Computed values

monoclinic Ga3InO6 (gallium indium oxide) [Cm] (pressurized to 2.5 GPa) was studied in PBE, where its calculated bandgap equals 1.81 eV. When (In0.25Ga0.75)2O3 (alloy) is measured, the band gap is 4.55 eV (film).